MnZrGeC in No. 187 / MS1 / D(E) averaged from about 0.4 eV below to about 0.4 eV above EF 0.342 states/eV per atom / spin polarisation in the vicinity of the Fermi level -16.71 % / largest single-site spin moment (m_max) 1.603 μ_B
SnCuNiCo in No. 6, 2/2 superlattice / SOGGA / D(E) averaged from about 0.4 eV below to about 0.4 eV above EF 0.862 states/eV per atom / spin polarisation in the vicinity of the Fermi level -9.41 % / largest single-site spin moment (m_max) 0.733 μ_B